## CdBa2O3 (space group Immm)
r2SCAN results
remark: doubtful: two programs disagree under PBEsol
formation energy: -2.22 eV atom⁻¹

## Zr5HfN6 (space group P-6m2)
HSE06 results
formation energy: -1.80 eV atom⁻¹

## Ti3Zr (space group Cmmm)
HSE06 results
remark: doubtful: it includes the strain energy of another functional's geometry
formation energy: 0.17 eV atom⁻¹

## ZnBeMgSe3 (space group P3m1)
PBEsol+D3(BJ) results
formation energy: -0.78 eV atom⁻¹